We ran RPBE//rev-vdW-DF2 on acac adsorbed on Al/Sc-terminated Al3Sc(111) (acac: acetylacetonate) (remark: the same calculation in rev-vdW-DF2 missed its lab check) and found that its reaction energy to form it from the gases CH4, H2O and H2 is 5.01 eV. We ran r2SCAN on a complex of a H interstitial defect and a Mg substitutional on Zn (H_i–Mg_Zn) in OZn (charge +1, Cs symmetry, local vibrational mode: the 5th highest of 7 found about its light atoms, in a phonon gap) (remark: its lab check passed, but had no case like this) and found that its change in harmonic vibrational wavenumber when magnesium-26 replaces magnesium-24 in the defect center is -1.7 cm-1 and its harmonic wavenumber shift Δν for ¹⁸O-for-¹⁶O substitution at one oxygen atom 0.97 Å from the defect's hydrogen is -10.1 cm-1. When dissociative electron capture by CHF2CN in the gas phase giving CHF2 + CN⁻ (parent molecule: difluoroacetonitrile) is calculated with CCSD(T)//ωB97X-D3(BJ) (remark: not checked against measurements), the thermodynamic threshold (T = 0 K) is 0.93 eV. We ran PBEsol ΔSCF on HSE06 geometries on an O atom (bonded to 3 Al at 1.77 to 1.93 Å; 1.1 Å into the amorphous Al2O3 from the interface) in a stack of a-Al2O3 on a-Si3N4 (remark: atoms' shifts narrowly missed their lab check; one small model of the interface) and found that its O 1s core-electron binding energy shift (ΔCEBE), with the a-Al2O3 interior average set to zero is -0.85 eV, its O 1s binding energy shift without final-state screening, measured from the average line inside the amorphous Al2O3 is -0.58 eV and its ΔBE(O 1s) from final-state screening (vs. a-Al2O3 interior average) is -0.27 eV. When Cl interstitial in amorphous In-Ga-Zn-O (In:Ga:Zn = 5:1:3) (at a site where it rests at charge -1 as a chloride ion, with Cl bonded to Zn at 2.54 Å, Zn at 2.54 Å, Zn at 2.62 Å, In at 2.93 Å, Fermi level at the conduction band minimum, against ½Cl2) is calculated with DD-PBE0 (remark: a learned potential made the glass; not checked against measurements; one site in one model), the formation energy in charge state -1 is -1.16 eV. We ran r²SCAN+rVV10 on Sc-doped wurtzite GaN with Sc on 25% of cation sites ((0001) film, biaxial strain ε = +3%, one quasi-random cation arrangement in a Ga36Sc12N48 cell) and found that its average Bader charge of Ga is 1.64 e, its average Bader charge of Sc is 1.91 e and its average Bader charge of N is -1.71 e. When the reaction MoO2Cl* + H2 → MoHO2* + HCl on a-TiO2 (4.1 OH/nm²) bearing O-MoO2Cl* from O-H* + MoO2Cl2 → O-MoO2Cl* + HCl (surface cell area 1.46 nm², p = 10 Pa) is calculated with transition-state theory on r²SCAN+rVV10 (remark: not checked against measurements; one patch of a glass that a learned potential made; the precursor's own reaction is doubtful), the Arrhenius activation energy for reaction from the adsorbed state (250 °C) is 1.21 eV, the log10 of the frequency factor for reaction of the adsorbed molecule in s⁻¹ at 250 °C is 9.2, the log10(k/s⁻¹) from the adsorbed state at 250 °C is -2.5, the log10(k_rev/s⁻¹) at 250 °C is 7.8, the k_B T² d ln k_des/dT for the gaseous product at 250 °C is 0.37 eV and the log10 of the pre-exponential factor for product desorption in s⁻¹ at 250 °C is 15.0. When 1.56 at.% Sb-substituted Ge (Fd-3m, impurity density 6.8×10²⁰ cm⁻³) (periodic dopants in the neutral charge state, undoped r2SCAN lattice vectors, spin-orbit effects omitted, bottom of the conduction band taken at L) is calculated with LAK on r²SCAN geometries (remark: the same calculation in HSE06 missed its lab check), the theoretical electron-induced band gap change in the pristine host (jellium model, equal carrier density) is -0.007 eV. We ran rev-vdW-DF2 on CH3CH(CH3)O(ads) → CH3C(CH3)O(ads) + H(ads) on TiN(100) with mixed N/Ti termination (remark: not checked against measurements) and found that its ΔE of reaction with adsorbates at infinite separation is 1.31 eV. When a S interstitial defect (S_i) in corundum (Al2O3) (minimum-energy geometry along the jump path) is calculated with PBEsol (remark: a rival form or path lies close; not checked against measurements), the relaxation volume for q = +2, E_F at the VBM is 19.8 Å^3 and the trace of the relaxation volume tensor for q = +2, E_F at the CBM is 36.2 Å^3. When the reaction [S]* + Hf(NMe2)4 → NMe2* + [S]Hf(NMe2)3* (Hf(NMe2)4 = tetrakis(dimethylamido)hafnium) at a full inhibitor layer of benzenethiol (bound by PhSH → C6H5* + S* + ½ H2; 1.9 per nm²) on bare Ru(0001) (1.57 nm² cell) is calculated with r²SCAN+rVV10 (remark: not checked against measurements; from a constrained structure, not a true saddle), the E_TS relative to the separated reactants is 0.69 eV and the transition-state energy relative to the adsorbed state is 1.62 eV. When SiI2OC(CH3)(CHC(CH3)(O)) adsorbed on Sc/Si-terminated ScSi(010) (axes c < a < b) is calculated with r²SCAN+rVV10//rev-vdW-DF2 (remark: the same calculation in rev-vdW-DF2 missed its lab check), the formation energy, gas references CH4, H2O, SiH4, HI and H2 is -0.38 eV. We ran r²SCAN (VASP) on Re on Al's site at the intrinsic stacking fault on (111) in Al [Fm-3m] (remark: not checked against measurements; the reference site may not be converged) and found that its ΔE_seg (site adjacent to the fault plane, nearest position, negative = segregation favored) is 0.040 eV and its segregation energy at the lowest-energy site near the fault (negative = bound) is -0.090 eV. We ran HSE06 on r²SCAN geometries on an In atom (bonded to 5 O; to 6 O without the defect; 3.32 Å from the defect) at interstitial H (charge -1; as a hydroxyl; nearest metals In at 2.5 Å, In at 2.8 Å, In at 2.8 Å, Ga at 2.8 Å and Zn at 2.9 Å) in In-Ga-Zn oxide (amorphous, 10:1:1 metal atomic ratio) (remark: such values missed their lab check, which had only other elements; a learned potential made the glass; it may ionize in a larger cell; metals trap two of the electrons, and in HSE06 such forms are almost never as stable as charge +1; includes a lasting rearrangement of the glass) and found that its ¹¹⁵In NQCC (C_Q) is 181 MHz. When an O atom (bonded to 1 Ga and 3 Zn; 2.87 Å from the defect) at an O vacancy holding two H (charge +2; as one H on metal and a hydroxyl; the missing O was bonded to 3 In and 1 Zn; nearest metals Zn at 1.7 Å, In at 2.2 Å, In at 2.3 Å, In at 2.5 Å and Zn at 3.0 Å) in amorphous InGaZnO4 is calculated with r2SCAN (remark: such values missed their lab check; a learned potential made the glass; the sign means little, as η is near 1), the ¹⁷O quadrupole coupling C_Q (eQV_zz/h) is 1.87 MHz and the quadrupole asymmetry parameter η is 0.99. We ran PBE0-D3(BJ)//ωB97X-D3(BJ) on the gas-phase dissociation NsBu2 → CH3CH2CH(CH3)NC(CH3)CH2CH3 + H (parent molecule: di-sec-butylaminyl radical) (remark: not checked against measurements) and found that its D_0 is 1.27 eV. When the gas-phase dissociative electron attachment e⁻ + BH(NMe2)2 → B(NMe2)2⁻ + H is calculated with PBE0-D3(BJ)//ωB97X-D3(BJ) (remark: not checked against measurements), the thermodynamic threshold (T = 0 K) is 4.54 eV. When the reaction [C2H3O2]* + Ru(dmpd)2 → dmpd* + [C2H3O2]Ru(dmpd) (Ru(dmpd)2 = bis(2,4-dimethylpentadienyl)ruthenium) at a full inhibitor layer of acetic acid (bound by AcOH + OH* → C2H3O2* + H2O; 3.4 per nm²) on amorphous SiO2 with 4.1 OH/nm² (simulation cell cross-section 1.45 nm²) is calculated with r²SCAN+rVV10 (remark: not checked against measurements; one patch of a glass that a learned potential made; the slab has a lower form), the energy of the separated products relative to the separated reactants is 1.72 eV. When a Mo atom (bonded to 1 O at 2.12 Å, 8 Mo at 2.61 to 3.17 Å and 2 Al at 2.66 to 3.06 Å; in the electrode's outer plane) in a stack of Mo(110)/amorphous Al2O3/Mo(110) stack is calculated with r2SCAN (remark: one small model of the interface; the stack has a lower, rebuilt form), the topological (Bader) charge of Mo in the ground state is -0.06 e. When bilayer PtS2 (antiparallel, midway between AbC AcB and AbC BaC) (-2% in-plane biaxial strain, sites labeled bottom to top, uppercase for anions and lowercase for cations) is calculated with rev-vdW-DF2 (remark: not checked against measurements; sensitive to the choice of valence shells), the total energy relative to the AbC AcB stacking is 22.27 meV per unit cell and the interlayer distance between facing atomic planes is 3.007 Å. When the gas-phase dissociation Hf(NMe2)2(NEtMe)⁻ → Hf(NMe2)(NEtMe) + NMe2⁻ is calculated with ωB97M-V//ωB97X-D3(BJ) (remark: not checked against measurements; more diffuse functions might bind the anion more), the 0 K dissociation energy is 3.39 eV. We ran r²SCAN-D4//ωB97X-D3(BJ) on the gas-phase ion-pair dissociation e⁻ + InHBr → InH⁺ + Br⁻ + e⁻ (remark: not checked against measurements) and found that its thermodynamic threshold (T = 0 K) is 7.02 eV. When the reaction TiCpCl* → Ti(Cp)* + Cl* on Al-terminated Al3Ti(110) is calculated with optB88-vdW//rev-vdW-DF2 (remark: the same calculation in rev-vdW-DF2 missed its lab check), the forward barrier E_a,fwd, referenced to the adsorbed reactant is 0.36 eV. When titanium-doped HfO2, orthorhombic, space group Pbcn (No. 60), 6.25% cation-site doping (fully relaxed Hf30Ti2O64 supercell, one special quasi-random structure) is calculated with r2SCAN (remark: not checked against measurements), the energy above the polar orthorhombic phase (Pca2_1) is 1.2 meV per formula unit.